Computed values

We ran r2SCAN on S bound to the Al vacancy in TiAl$_3$ (I4/mmm, #139) (minimum-energy Al position, S coordination: 4 Ti + 8 Al) and found that its closest S-Ti contact is 2.47 Å, its closest S-Al contact is 2.96 Å and its distance from S to the nearest ideal Al lattice site (vacant) is 0.00 Å.